YLiOSe (space group P3m1, No. 156) (on the lattice of YLiOTe) was studied in PBE0@PBE, where its calculated lowest direct band-gap energy E_dir equals 2.739 eV.

Within DFT-PBEsol, Ba2ZrTiO6 (space group P4/mmm) (+1% biaxial strain in the (100) plane) is found to have a strain energy of 2.743 meV per atom and an average of the two in-plane principal stresses (tension taken as positive) of 3.380 GPa.

calcium ruthenium tin oxide (Ca2RuSnO6) (space group I4/m, No. 87) (on the lattice of Sr2RuSnO6) was studied in DFT-PBE, where its calculated bandgap equals 0.0 eV.

Within DFT-PBEsol, AgMgAuSn (space group F-43m) is found to have a density of states N(E) averaged over approximately EF ± 0.2 eV of 0.307 states/eV per atom and an average Fermi velocity of 8.856 10⁵ m/s.